DFT results

## Ta2CN (P-6m2), neutral B interstitial, 32-atom cell
vdW-DF-C09 results
mean density of states in a window of roughly ±0.4 eV centred on EF: 0.385 states/eV per atom

## Ti2Pt3Pd3 (P6_3/mmc), neutral antisite platinum on the palladium sublattice, 48-atom cell
hybrid DFT (HSE06) results
mean density of states in a window of roughly ±0.4 eV centred on EF: 0.194 states/eV per atom

## PtSeTe (C2/m), indium-for-platinum substitution (next to 6 Se), 12.5% In
r²SCAN+D3(BJ) results
mean density of states in a window of roughly ±0.4 eV centred on EF: 0.237 states/eV per atom

## CaIr2Ge2 (I4/mmm), neutral calcium vacancy defect, 25-atom cell
r²SCAN+SOC results
mean density of states in a window of roughly ±0.4 eV centred on EF: 0.333 states/eV per atom

## güggenite (MgCu2O3), carbon-for-oxygen substitution (5-fold site), 8.33% C
DFT-PBEsol results
mean density of states in a window of roughly ±0.4 eV centred on EF: 0.308 states/eV per atom

## RhIn5 (I4/mcm), neutral rhodium self-interstitial, 24-atom cell
r²SCAN-L results
mean density of states in a window of roughly ±0.4 eV centred on EF: 0.370 states/eV per atom

## BaAu6Si8 (R-3), neutral neon interstitial, 30-atom cell
DFT-PBEsol results
mean density of states in a window of roughly ±0.4 eV centred on EF: 0.334 states/eV per atom

## SrAuBi (F-43m)
AM05 results
mean density of states in a window of roughly ±0.4 eV centred on EF: 0.157 states/eV per atom

## PtPd2Te4Se2 (Cm)
TM results
remark: doubtful: the average over energy may be far from the value at the Fermi level itself, and can even change the other way
mean density of states in a window of roughly ±0.4 eV centred on EF: 0.403 states/eV per atom

## BaRh2Zn2 (I4/mmm)
HSE03 results
mean density of states in a window of roughly ±0.4 eV centred on EF: 0.278 states/eV per atom

## La3Pt2NiZn3 (P-62m), neutral Pt vacancy, 27-atom cell
DFT-PBEsol results
mean density of states in a window of roughly ±0.4 eV centred on EF: 0.699 states/eV per atom

## Mg6Si3Ge (Amm2)
DFT-PBEsol results
mean density of states in a window of roughly ±0.4 eV centred on EF: 0.292 states/eV per atom
energy of mixing ΔE_mix (reference states: Mg3Si2 and Mg3Ge2, both in space group P4/mbm): 1.933 meV per atom